Crystal, Space group, Theory, Remark, Electron effective mass [m0]
RbClF, I4/mmm, LDA, -, 1.30
CsKSeS, "P3m1, no. 156", WC, -, 0.42
K₂InGaS₄, "I4̄, no. 82", r²SCAN, -, 0.37
MgIn₂Te₄ (magnesium indium telluride), "P4̄2m, no. 111", LDA, -, 0.12
Cs2Na2HgAs2, R-3m, r²SCAN, -, 0.30
Cd3BeSeTe3, R3m, GGA-PBEsol, -, 0.08
Ga₅PAs₄, "R3m, no. 160", GGA-PBEsol, -, 0.04
HgTlAs₃O₆, "R3, no. 146", vdW-DF, -, 0.97
RbBaBi, "P4/nmm, no. 129", r²SCAN, -, 0.24
MgCd2HgTe4, I-42m, GLLB-SC, -, 0.11
MgTiAuLi, "F4̄3m, no. 216", rVV10, -, 0.74
CsLiSe, P-6m2, PBEsol+D3, -, 0.35
RbNaAg₂Se₂Te₄, "C2, no. 5", HSE, doubtful, 0.26
Ag3TeSe3Br, R3m, TASK, -, 0.23
In₂B₂AsP₃, "Pm, no. 6", r2SCAN+SOC, doubtful: the gap is so narrow that the bands may be inverted, 0.47
In₂Ga₂S₃Se, "P3m1, no. 156", PBEsol+D3(BJ), -, 0.14
CuAgCl₂, "P4̄m2, no. 115", MGGAC, -, 0.30
Be4Br6ICl, P1, PBEsol+D3, -, 0.31
Ba₂TlNbO₆, "I4/m, no. 87", LDA, -, 0.33
Cs₆B₂S₅O, "Pm, no. 6", r²SCAN, -, 0.69
KYIn2I2Cl4, P1, r²SCAN, doubtful: two programs disagree under PBEsol, 0.81
Ag₂ZnSiO₄, "I4̄, no. 82", MGGAC, -, 0.34
Pb₃STeSe, "Cmcm, no. 63", TPSS, -, 0.15
Rb₃ScAl₂Sb₃H₃, "R3, no. 146", GGA-PBEsol, -, 0.67